| Formula | Symmetry | Case | Functional | Result |
|---|---|---|---|---|
| BaAg2GeS4(001) | I222, no. 23 | 11.9-Å-thick slab | mTASK | ionization energy 5.02 eV |
| CaMg2PAs | P3m1, no. 156 | neutral P-on-As antisite defect (P_As), simulation box of 45 atoms | r²SCAN | computed largest spacing between adjacent energy levels near the Fermi level 1.732 eV; computed electronic gap between occupied and empty levels 1.732 eV |